- SiO2 in I-4m2, tetragonal, (100) plane strained biaxially by +0.75%: Vashishta (force field) energy relative to the unstrained structure 0.354 meV atom⁻¹, mean in-plane normal stress in the tension-positive convention 0.358 GPa
- Sr2ZrTiO6 in P4/mcc, +3% biaxial strain in the (001) plane, other dimensions held: GGA-PBEsol energy relative to the unstrained structure 23.82 meV atom⁻¹, mean in-plane normal stress in the tension-positive convention 9.679 GPa
- AgNa4Cl5 in Immm, orthorhombic, (001) plane strained biaxially by -1.5%: CHGNet 0.3.0 (machine-learned potential) energy relative to the unstrained structure 0.911 meV atom⁻¹, mean in-plane normal stress in the tension-positive convention -0.417 GPa
- RbNaH2O2 in Pm, monoclinic, uniaxial strain ε = -1% along [001]: GGA-PBE energy relative to the unstrained structure 0.145 meV atom⁻¹, tension-positive uniaxial stress -0.226 GPa
- NaFeN in P63mc, +1% biaxial strain in the (10-10) plane: PET-OMat-S+D3(BJ) (machine-learned potential) energy relative to the unstrained structure 1.238 meV atom⁻¹, mean in-plane normal stress in the tension-positive convention 1.425 GPa
- InNbO4 in Cmmm, +2.4% biaxial strain in the (010) plane: PET-OMat-S (machine-learned potential) energy relative to the unstrained structure 21.57 meV atom⁻¹, mean in-plane normal stress in the tension-positive convention 10.62 GPa
- In2GaAlO6 in P-6m2, +2% biaxial strain in the (11-20) plane, other dimensions held: MACE-MPA-0 (machine-learned potential) energy relative to the unstrained structure 10.39 meV atom⁻¹, mean in-plane normal stress in the tension-positive convention 6.870 GPa
- Li8GeO6 in P63cm, hexagonal, uniaxial strain ∥ [1-100]: +4.5%, transverse dimensions constant: PET-OMAD-S (machine-learned potential) energy relative to the unstrained structure 7.678 meV atom⁻¹, tension-positive uniaxial stress 5.612 GPa
- Co3Cu2 in P-3m1, trigonal, uniaxial strain ∥ [0001]: +3.6%, transverse dimensions constant: GGA-PBEsol (remark: doubtful) energy relative to the unstrained structure 13.99 meV atom⁻¹
- ordered Hf0.5Zr0.5Cl4 in P2, monoclinic, (001) plane strained biaxially by +1.5%: PET-OMAD-S+D3(BJ) (machine-learned potential) energy relative to the unstrained structure 1.311 meV atom⁻¹, mean in-plane normal stress in the tension-positive convention 0.510 GPa
- Ge3Si5 in P3m1, -3% biaxial strain in the (0001) plane, other dimensions held: GFN1-xTB (tight binding) energy relative to the unstrained structure 27.72 meV atom⁻¹, mean in-plane normal stress in the tension-positive convention -6.987 GPa
- Li2TaNbO6 in R-3, rhombohedral, (10-10) plane strained biaxially by -2%: MACE-MPA-0 (machine-learned potential) energy relative to the unstrained structure 8.352 meV atom⁻¹, mean in-plane normal stress in the tension-positive convention -6.132 GPa
- delafossite CuInO2 in R-3m, +1.6% biaxial strain in the (10-10) plane, other dimensions held: GGA-PBE energy relative to the unstrained structure 6.646 meV atom⁻¹, mean in-plane normal stress in the tension-positive convention 4.786 GPa
- Ti3Se4 in C2/m, monoclinic, +3% shear deformation between [001] and [010]: PET-OMat-S (machine-learned potential) energy relative to the unstrained structure 2.144 meV atom⁻¹, shear stress 1.160 GPa
- NbMoN2 in P-3m1, trigonal, (10-10) plane strained biaxially by -1.2%: PET-MAD-S 1.6 (machine-learned potential) energy relative to the unstrained structure 5.857 meV atom⁻¹, mean in-plane normal stress in the tension-positive convention -7.362 GPa
- Li4In3GaSe8 in R3m, rhombohedral, (0001) plane strained biaxially by +1%: GGA-PBE energy relative to the unstrained structure 1.089 meV atom⁻¹, mean in-plane normal stress in the tension-positive convention 0.734 GPa
- In4N3As in Amm2, +2% biaxial strain in the (010) plane, other dimensions held: PET-OMAD-S (machine-learned potential) energy relative to the unstrained structure 9.408 meV atom⁻¹, mean in-plane normal stress in the tension-positive convention 3.944 GPa
- spinel ZnIn2O4 in Fd-3m, cubic, uniaxial strain ε = -1% along [111]: CHGNet 0.3.0 (machine-learned potential) energy relative to the unstrained structure 0.485 meV atom⁻¹, tension-positive uniaxial stress -1.146 GPa
- Hf2ZrTiN4 in P2/m, -2% biaxial strain in the (100) plane: MACE-MPA-0 (machine-learned potential) energy relative to the unstrained structure 13.14 meV atom⁻¹, mean in-plane normal stress in the tension-positive convention -9.393 GPa
- Zr3NbC4 in R-3m, +1% biaxial strain in the (0001) plane: PET-OMAD-S (machine-learned potential) energy relative to the unstrained structure 3.228 meV atom⁻¹, mean in-plane normal stress in the tension-positive convention 4.194 GPa
- Mo3IrO8 in R-3, rhombohedral, (0001) plane strained biaxially by -0.8%: PET-OMat-S (machine-learned potential) energy relative to the unstrained structure 1.808 meV atom⁻¹, mean in-plane normal stress in the tension-positive convention -3.506 GPa
- t-ZrO2, uniaxial strain ε = +0.5% along [001]: GGA-PBE energy relative to the unstrained structure 0.165 meV atom⁻¹, tension-positive uniaxial stress 1.185 GPa
- cubic ZnS, (111) plane strained biaxially by -1%: PET-OMat-S (machine-learned potential) energy relative to the unstrained structure 1.849 meV atom⁻¹, mean in-plane normal stress in the tension-positive convention -1.508 GPa
- ordered W0.5Mo0.5Si2 in P2, monoclinic, +3% biaxial (001) strain at constant perpendicular cell length: HSE (remark: doubtful: it includes the strain energy of another functional's geometry) energy relative to the unstrained structure 38.23 meV atom⁻¹
- Ti3N2O3 in Cm, monoclinic, (010) plane strained biaxially by +0.5%: PET-OMAD-S (machine-learned potential) energy relative to the unstrained structure 0.469 meV atom⁻¹, mean in-plane normal stress in the tension-positive convention 1.400 GPa
- cubic Fe3O4, uniaxial strain ε = +2.4% along [111]: CHGNet 0.3.0 (machine-learned potential) (remark: not the ground state) energy relative to the unstrained structure -2.973 meV atom⁻¹, tension-positive uniaxial stress 1.404 GPa
- Sn4Ge3C in P-43m, cubic, uniaxial strain ε = +1.2% along [111]: CHGNet 0.3.0 (machine-learned potential) energy relative to the unstrained structure 0.247 meV atom⁻¹, tension-positive uniaxial stress 0.237 GPa
- MgZn4S3Se2 in R3m, rhombohedral, uniaxial strain ε = -1.2% along [1-100]: PET-MAD-S 1.6 (machine-learned potential) energy relative to the unstrained structure 0.797 meV atom⁻¹, tension-positive uniaxial stress -0.975 GPa
- AlN, sheet, -1.6% biaxial strain in its plane: GGA-PBE energy relative to the unstrained structure 15.63 meV atom⁻¹, avg. in-plane σ2D (tension > 0) -3.654 N/m
- ordered Sn0.875Si0.125 in P3m1, trigonal, (0001) plane strained biaxially by -1.5%: DFT-LDA energy relative to the unstrained structure 5.287 meV atom⁻¹, mean in-plane normal stress in the tension-positive convention -1.866 GPa
- Al4PAs2Sb in Pmm2, orthorhombic, (001) plane strained biaxially by +1%: PET-OMat-S (machine-learned potential) energy relative to the unstrained structure 1.575 meV atom⁻¹, mean in-plane normal stress in the tension-positive convention 1.016 GPa
- La3Ru8B6 in Fmmm, +1.8% shear strain between [100] and [001]: PET-OMat-S (machine-learned potential) energy relative to the unstrained structure 1.115 meV atom⁻¹, shear stress 1.362 GPa